compound; space group; case; method; result; experiment
NbOsSn; F-43m; -; isotropic Eliashberg theory in r²SCAN; isotropic Migdal–Eliashberg critical temperature 11.9 K; -
La2SiO; P4/nmm; spin-orbit: if heavy; isotropic Eliashberg theory in r²SCAN; isotropic Migdal–Eliashberg critical temperature 0.0 K; -
CaC6; P6/mmm; spin-orbit: if heavy; isotropic Eliashberg theory in r²SCAN; isotropic Migdal–Eliashberg critical temperature 18.3 K; CaC6 (R-3m): superconducting temperature 11.5 K
TiMo4N3; P21/m; -; isotropic Eliashberg theory in PBEsol; isotropic Migdal–Eliashberg critical temperature 9.6 K; -
Sc3Zr2Mo4C9; R-3m; spin-orbit: if heavy; isotropic Eliashberg theory in r²SCAN; isotropic Migdal–Eliashberg critical temperature 25.7 K; -
Y2NbRu2; Fdd2; -; isotropic Eliashberg theory in r²SCAN; isotropic Migdal–Eliashberg critical temperature 5.9 K; -
ZrNbAl6; Fm-3m; spin-orbit: if heavy; isotropic Eliashberg theory in r²SCAN; isotropic Migdal–Eliashberg critical temperature 3.0 K; -
V5B6; Cmmm; -; isotropic Eliashberg theory in r²SCAN; isotropic Migdal–Eliashberg critical temperature 0.0 K; -
Pd6PH2; P2221; -; isotropic Eliashberg theory in r²SCAN; isotropic Migdal–Eliashberg critical temperature 0.0 K; -
TmGaSi; I41md; -; isotropic Eliashberg theory in r²SCAN; isotropic Migdal–Eliashberg critical temperature 0.0 K; -
NbB2; I41/amd; -; isotropic Eliashberg theory in PBEsol; isotropic Migdal–Eliashberg critical temperature 6.8 K; NbB2 (AlB2 type, P6/mmm): superconducting temperature 0.6 K
SrPt2Si; R-3m; -; isotropic Eliashberg theory in r²SCAN; isotropic Migdal–Eliashberg critical temperature 1.5 K; -
Li4Cu3; P6/mmm; spin-orbit: if heavy; isotropic Eliashberg theory in r²SCAN; isotropic Migdal–Eliashberg critical temperature 0.1 K; -
TlIn8Pb2; I4/mmm; -; isotropic Eliashberg theory in PBEsol; isotropic Migdal–Eliashberg critical temperature 3.8 K; -
Heusler LiPd2Si; -; spin-orbit: if heavy; isotropic Eliashberg theory in r²SCAN; isotropic Migdal–Eliashberg critical temperature 1.0 K; -
ThSi2-type BaGe2; -; spin-orbit: if heavy; isotropic Eliashberg theory in r²SCAN; isotropic Migdal–Eliashberg critical temperature 4.9 K; -
LaRh2B2; Fddd; spin-orbit: if heavy; isotropic Eliashberg theory in r²SCAN; isotropic Migdal–Eliashberg critical temperature 1.0 K; -
Sc5O4; P-3m1; -; isotropic Eliashberg theory in r²SCAN; isotropic Migdal–Eliashberg critical temperature 10.4 K; -
V6GeAs; Pm-3; spin-orbit: if heavy; isotropic Eliashberg theory in r²SCAN; isotropic Migdal–Eliashberg critical temperature 13.9 K; -
ScWC2; R-3m; spin-orbit: if heavy; Eliashberg theory (on r²SCAN's linear response, with PBEsol's spin-orbit correction); "isotropic Migdal–Eliashberg critical temperature 17.2 K; anisotropic Eliashberg Tc (r2SCAN, with any spin-orbit correction) 18.3 K; total EPC strength 1.60; ω_log (r2SCAN, with any SOC correction) 12.8 meV; r2SCAN electronic specific heat coefficient γ, including any spin-orbit correction 10.22 mJ/(mol K²); r2SCAN London penetration depth λL in the clean limit, including any SOC correction 61 nm"; -
NdTh4As5; I4/m; -; isotropic Eliashberg theory in r²SCAN; isotropic Migdal–Eliashberg critical temperature 0.0 K; -
Ti3TcZn; I4mm; spin-orbit: if heavy; isotropic Eliashberg theory in r²SCAN; isotropic Migdal–Eliashberg critical temperature 1.9 K; -
Y2BC; C2/m; spin-orbit: if heavy; isotropic Eliashberg theory in r²SCAN; isotropic Migdal–Eliashberg critical temperature 0.0 K; -
HfTi3N4; Pm-3m; -; isotropic Eliashberg theory in PBEsol; isotropic Migdal–Eliashberg critical temperature 10.6 K; -